Calculations on Au substituting for Pt (next to 3 Ca, 4 Pt, 3 Sn and 1 Y) in CaYPt4Sn2 (space group P-6m2) (1 in 16) with AM05 (remark: doubtful: it includes the strain energy of another functional's geometry) yield an energy of substitution of 0.30 eV.
Calculations on I at the Se position (I_Se) (site 1 of 2) in Zn2Hg2SeTe3 (space group Pm, no. 6) (substituted fraction x = 1/4) with GGA-PBEsol yield an energy of substitution of 0.45 eV.